cubic MgPdCuAl in F-43m was studied in DFT (r2SCAN), where its mean Bader charge (Mg) equals 1.60 e, its mean Bader charge (Pd) equals -2.00 e, its mean Bader charge (Cu) equals -0.90 e and its mean Bader charge (Al) equals 1.30 e.
GaBi in Fm-3m was studied in r2SCAN+rVV10, where its states at Fermi level with spin-orbit coupling equals 0.42 per eV per atom.
cubic PdTe in Fm-3m was studied in DFT (r2SCAN), where its electrons per atom (filled shells, Pd 4d) equals 9.3, its band centre from the Fermi level (filled shells, Pd 4d) equals -2.93 eV, its electrons per atom (filled shells, Te 5s) equals 1.8, its band centre from the Fermi level (filled shells, Te 5s) equals -11.75 eV, its electrons per atom (filled shells, Te 5p) equals 4.1 and its band centre from the Fermi level (filled shells, Te 5p) equals -3.60 eV.
tetragonal Ba2Zn4InAl3 in P-4m2 was studied in DFT (r2SCAN), where its plasma frequency equals 5.24 eV, its rms Fermi velocity equals 7.57 ×10⁵ m/s, its resistivity times mean free path equals 14.1 ×10⁻¹⁶ Ω m², its lowest plasma frequency equals 4.68 eV, its highest plasma frequency equals 5.50 eV and its resistivity times mean free path along best axis equals 12.6 ×10⁻¹⁶ Ω m².